Simulation summary

When TiMnF₆ (space group Fm3̄m, no. 225) (-2% [111] uniaxial strain) is calculated with MACE-MPA-0 (machine-learned potential), the energy relative to the unstrained cell is 0.781 meV/atom and the uniaxial stress, positive in tension is -0.767 GPa.
When InY₂RbS₄ (space group P6̄m2, no. 187) (-2% isotropic strain within the (112̄0) plane) is calculated with PBEsol, the energy relative to the unstrained cell is 6.082 meV/atom and the mean in-plane stress, positive in tension is -1.925 GPa.